Computed values

compound	symmetry	case	method	elastic strain energy [meV atom⁻¹]	average of the two in-plane principal stresses (tension taken as positive) [GPa]
Ba2Nb5O9	P4/mmm	+1% (001) biaxial strain	PET-OMat-S (machine-learned potential)	3.063	3.478